Calculated properties

r2SCAN predicts that a Va$_{Ag}^{0}$ center in LiSr$_2$AgO$_4$ (space group P4/mmm) (32-atom simulation cell) has a M$_{tot}$ per cell of 3 Bohr magnetons and a highest spin magnetic moment among all atomic sites of 0.635 Bohr magnetons.

LDA predicts that a Va$_{Cl}^{0}$ center in CsMnBiCl$_6$ (space group P312) (27-atom simulation cell) (remark: doubtful: the run may have ended in a false, metastable or unconverged electronic or spin state) has a M$_{tot}$ per cell of 16 Bohr magnetons.

WC gives a Cl$_{O}$ center in Ba$_2$RuInO$_6$ (space group Fm-3m) (substituted fraction x = 1/18) (remark: not the ground state) a M$_{tot}$ per cell of 8 Bohr magnetons and a highest spin magnetic moment among all atomic sites of 1.773 Bohr magnetons.

HSE06 predicts that a Va$_{K}^{0}$ center in RbKNaSb (space group F-43m) (32-atom simulation cell) (remark: doubtful) has a M$_{tot}$ per cell of 1 Bohr magnetons.

BEEF-vdW gives a Cl$_{O}$ center (site 5 of 6) in K$_2$Cu$_3$Se$_4$O$_{12}$ (space group P-1) (substituted fraction x = 1/24) a M$_{tot}$ per cell of 5 Bohr magnetons and a highest spin magnetic moment among all atomic sites of 0.607 Bohr magnetons.

PBEsol predicts that a Si$_{P}$ center (site 4 of 4) in In$_3$Al$_3$P$_4$As$_2$ (space group P3m1) (substituted fraction x = 1/12) (remark: doubtful) has a M$_{tot}$ per cell of 0.118 Bohr magnetons and a highest spin magnetic moment among all atomic sites of 0.016 Bohr magnetons.

rVV10 gives a Si$_{Nb}^{0}$ center in NbNiSi$_2$ (space group P4/nmm) (32-atom simulation cell) (remark: doubtful) a M$_{tot}$ per cell of 1.436 Bohr magnetons.

r2SCAN+rVV10 gives a neutral N interstitial in Ca2VN3 (space group Cmc21) (36-atom cell) a M$_{tot}$ per cell of 1 Bohr magnetons and a highest spin magnetic moment among all atomic sites of 0.258 Bohr magnetons.

HLE17 gives a Si$_{i}^{0}$ center in Na$_4$BeAlSi$_4$O$_{12}$Cl (space group I-4) (46-atom simulation cell) a M$_{tot}$ per cell of 2 Bohr magnetons and a highest spin magnetic moment among all atomic sites of 0.644 Bohr magnetons.

r2SCAN predicts that a F$_{O}$ center (site 2 of 5) in K$_2$N$_2$O$_5$ (space group P1) (substituted fraction x = 1/20) has a M$_{tot}$ per cell of 1 Bohr magnetons and a highest spin magnetic moment among all atomic sites of 0.317 Bohr magnetons.

EV93 predicts that a neutral Mg vacancy (site 3 of 3) in Mg3ZnO4 (space group C2/m) (32-atom cell) (remark: doubtful: the moment doesn't fit the electron count, so bands are partly filled on this k-mesh) has a M$_{tot}$ per cell of 0.730 Bohr magnetons and a highest spin magnetic moment among all atomic sites of 0.144 Bohr magnetons.

r2SCAN gives a Va$_{Y}^{0}$ center in Y$_6$UO$_{12}$ (space group R-3) (38-atom simulation cell) a M$_{tot}$ per cell of 3 Bohr magnetons and a highest spin magnetic moment among all atomic sites of 0.716 Bohr magnetons.

vdW-DF-C09 gives a Rh$_{Ir}$ center in Ca$_4$IrO$_6$ (space group R-3c) (substituted fraction x = 1/4) a M$_{tot}$ per cell of 3.999 Bohr magnetons and a highest spin magnetic moment among all atomic sites of 0.699 Bohr magnetons.

r2SCAN predicts that As substituting for Se (next to 1 Cd and 3 Mg) in MgCdZnSe3 (space group P3m1) (1 in 12) (remark: doubtful: the moment doesn't fit the electron count, so bands are partly filled on this k-mesh) has a M$_{tot}$ per cell of 0.778 Bohr magnetons and a highest spin magnetic moment among all atomic sites of 0.317 Bohr magnetons.

r2SCAN predicts that a Cl$_{S}$ center (site 3 of 4) in Rb$_2$AgAsS$_4$ (space group P-1) (substituted fraction x = 1/16) has a M$_{tot}$ per cell of 1 Bohr magnetons and a highest spin magnetic moment among all atomic sites of 0.183 Bohr magnetons.

PBEsol gives a Va$_{Sr}^{0}$ center (site 2 of 2) in Sr$_4$CaTe$_5$ (space group I4/mmm) (30-atom simulation cell) (remark: doubtful: the moment doesn't fit the electron count, so bands are partly filled on this k-mesh) a M$_{tot}$ per cell of 1.199 Bohr magnetons and a highest spin magnetic moment among all atomic sites of 0.452 Bohr magnetons.

r2SCAN predicts that a S$_{Br}$ center in Ba$_2$CN$_2$Br$_2$ (space group C2/m) (substituted fraction x = 1/8) has a M$_{tot}$ per cell of 1 Bohr magnetons and a highest spin magnetic moment among all atomic sites of 0.781 Bohr magnetons.

r2SCAN+rVV10 predicts that a S$_{i}^{0}$ center in cobalt(II) fluorosulfate (CoS$_2$O$_6$F$_2$) (space group P-3) (33-atom simulation cell) has a M$_{tot}$ per cell of 9 Bohr magnetons and a highest spin magnetic moment among all atomic sites of 2.667 Bohr magnetons.

PBEsol predicts that a Sb$_{Co}$ center in melilite Sr$_2$CoGe$_2$O$_7$ (substituted fraction x = 1/4) has a M$_{tot}$ per cell of 8.074 Bohr magnetons and a highest spin magnetic moment among all atomic sites of 2.320 Bohr magnetons.

HLE17 gives a neutral F vacancy (site 1 of 2) in PbGe2F6 (space group C2/m) (36-atom cell) a M$_{tot}$ per cell of 0.994 Bohr magnetons and a highest spin magnetic moment among all atomic sites of 0.230 Bohr magnetons.

HLE16 gives a Pb$_{Ga}$ center in NaIn$_2$GaF$_6$ (space group Fm-3m) (substituted fraction x = 1/4) a M$_{tot}$ per cell of 1.001 Bohr magnetons and a highest spin magnetic moment among all atomic sites of 0.183 Bohr magnetons.

r2SCAN+rVV10 predicts that an In$_{Ti}^{0}$ center (next to 4 In and 4 Ti) in Ti$_3$In (space group Fm-3m) (32-atom simulation cell) (remark: doubtful) has a M$_{tot}$ per cell of 21.52 Bohr magnetons.

HSE06 gives Cu substituting for Sn in SnZrCl6 (space group R-3) (1 in 4) a M$_{tot}$ per cell of 1 Bohr magnetons and a highest spin magnetic moment among all atomic sites of 0.665 Bohr magnetons.

PBEsol gives Ga$_{13}$Pb$_2$As$_{12}$Sb$_3$ (space group Cm) (two solute atoms far from each other) (remark: doubtful) a M$_{tot}$ per cell of 0.184 Bohr magnetons and a highest spin magnetic moment among all atomic sites of 0.014 Bohr magnetons.